Na₂CaFeCl₆ in P1, triclinic | r2SCAN+U | Nv at room temperature: 1.3e+21 cm^-3 | VB1–VB2 splitting in the spin channel of the VBM: 1.12 eV | energy distance to the opposite-spin VBM: 0.80 eV